KLiMoN2 (P-4m2) was studied in DFT-PBE, where its mean atomic volume equals 16.7 Å^3/atom.
BaFeV3O10 (P-1) was studied in PBE+U, where its mean atomic volume equals 14.2 Å^3/atom.